Simulation summary

Task: estimate the r2SCAN result for Co replacing Cu (next to 8 Al and 4 Pt) in intermetallic Pt3Cu2Al3 [P4mm] (sublattice concentration 1/8).
Answer: density of states N(E) averaged over approximately EF ± 0.4 eV 0.364 states/eV per atom

Q: What does PBEsol give for the lithium barium cadmium germanide Li2BaCd2Ge2 [R-3m]?
A: The density of states N(E) averaged over approximately EF ± 0.4 eV is 0.268 states/eV per atom.

Q: What does r²SCAN+D3(BJ)-ATM give for a neutral Zr vacancy in intermetallic Zr4ZnGa [P4/mcc] (24 atoms/cell)?
A: The density of states N(E) averaged over approximately EF ± 0.4 eV is 1.024 states/eV per atom.

Task: estimate the HSE06 result for Fe replacing Nb in barium niobium oxide Ba3Nb2O7 [I4/mmm] (sublattice concentration 1/4).
Answer: density of states N(E) averaged over approximately EF ± 0.4 eV 0.084 states/eV per atom, spin polarization near the Fermi level -9.53 %, net magnetic moment of the simulation cell (spin only) 3.995 μB and largest on-site spin moment 3.620 μB

Task: estimate the N12 result for Pb replacing Nb in 211 MAX phase Nb2AlC (sublattice concentration 1/16).
Answer: density of states N(E) averaged over approximately EF ± 0.4 eV 0.403 states/eV per atom

Q: What does AM05 give for Pd replacing Ni (site 1 of 4) in intermetallic IrPt4Ni7 [P-3m1] (14.3% Pd-doped)?
A: The density of states N(E) averaged over approximately EF ± 0.4 eV is 1.468 states/eV per atom, the spin polarization near the Fermi level is -39.30 %, the net magnetic moment of the simulation cell (spin only) is 4.932 μB and the largest on-site spin moment is 0.825 μB.

Task: estimate the r2SCAN result for Ta replacing Ge in Ni2Ge (dinickel germanide) [P63/mmc] (8.33% Ta-doped).
Answer: density of states N(E) averaged over approximately EF ± 0.4 eV 0.537 states/eV per atom

Q: What does BEEF-vdW give for intermetallic La2Ir4AlSn3 [P-4m2]?
A: The density of states N(E) averaged over approximately EF ± 0.4 eV is 0.633 states/eV per atom.

Task: estimate the r²SCAN+D4 result for a neutral As vacancy (4-fold site) in AlB3P2As2 [P3m1] (32 atoms/cell).
Answer: density of states N(E) averaged over approximately EF ± 0.4 eV 0.158 states/eV per atom

Q: What does r2SCAN give for Pt replacing Ag (next to 8 Ca) in intermetallic Ca6IrAg5 [C2/m] (sublattice concentration 1/15)?
A: The density of states N(E) averaged over approximately EF ± 0.4 eV is 0.517 states/eV per atom.

Q: What does PBEsol give for a neutral Sr vacancy (5-fold site) in Sr5Al6 [P-6m2] (33-atom cell)?
A: The density of states N(E) averaged over approximately EF ± 0.4 eV is 0.668 states/eV per atom.

Q: What does PBEsol give for intermetallic Cu11Al [P-62m] (remark: doubtful)?
A: The density of states N(E) averaged over approximately EF ± 0.4 eV is 0.285 states/eV per atom.

Q: What does HSE06 give for Sc substituting for Ti (site 1 of 3) in Ti5Sn2 [C2/m] (1 in 20)?
A: The density of states N(E) averaged over approximately EF ± 0.4 eV is 0.625 states/eV per atom.

Q: What does r2SCAN give for intermetallic Hf8MoW3Pb4 [I4/mmm]?
A: The density of states N(E) averaged over approximately EF ± 0.4 eV is 0.460 states/eV per atom and the mixing energy relative to Hf2MoPb and Hf2WPb in the P4/mmm structure is -0.166 meV per atom.

Task: estimate the BEEF-vdW result for S substituting for O (4-fold site) in BaO2F [R3m] (1 in 16).
Answer: density of states N(E) averaged over approximately EF ± 0.4 eV 0.666 states/eV per atom

Task: estimate the PBEsol result for a neutral O interstitial in Ti8PdSi2Sb4 [C2] (30-atom cell) (remark: doubtful: it relaxed to a cell whose proportions differ from the given one's by over 8%).
Answer: density of states N(E) averaged over approximately EF ± 0.4 eV 0.773 states/eV per atom

Q: What does PBEsol+SOC give for the strontium rhodium oxide SrRh2O6 [P-31m] (remark: doubtful)?
A: The density of states N(E) averaged over approximately EF ± 0.4 eV is 0.755 states/eV per atom, the largest on-site spin moment is 0.104 μB and the largest magnitude of the atomic orbital moment μL is 0.003 μB.

Task: estimate the r2SCAN result for Pt replacing Al in tantalum aluminum carbide Ta3AlC2 [P63/mmc] (sublattice concentration 1/8).
Answer: density of states N(E) averaged over approximately EF ± 0.4 eV 0.323 states/eV per atom

Q: What does r²SCAN-L give for TaNb2SiC4 [P3m1]?
A: The density of states N(E) averaged over approximately EF ± 0.4 eV is 0.419 states/eV per atom.

Task: estimate the PBEsol result for Cu replacing Ir (site 3 of 3) in calcium iridium boride Ca2Ir5B4 [Fmmm] (sublattice concentration 1/15).
Answer: density of states N(E) averaged over approximately EF ± 0.4 eV 0.225 states/eV per atom

Q: What does r²SCAN+rVV10 give for the barium iron tungsten oxide Ba2FeWO6 [Fm-3m] (remark: doubtful: the run may have ended in a false, metastable or unconverged electronic or spin state)?
A: The density of states N(E) averaged over approximately EF ± 0.4 eV is 0.243 states/eV per atom and the spin polarization near the Fermi level is -99.76 %.

Task: estimate the LDA result for W2B [I4/mcm].
Answer: density of states N(E) averaged over approximately EF ± 0.4 eV 0.558 states/eV per atom

Task: estimate the HSE06 result for AlB2-type scandium diboride.
Answer: density of states N(E) averaged over approximately EF ± 0.4 eV 0.224 states/eV per atom

Q: What does HSE06 give for C replacing N (next to 1 Hf, 4 Ti and 1 Zr) in hafnium zirconium titanium nitride HfZrTi3N5 [I4mm] (20% C-doped)?
A: The density of states N(E) averaged over approximately EF ± 0.4 eV is 0.289 states/eV per atom.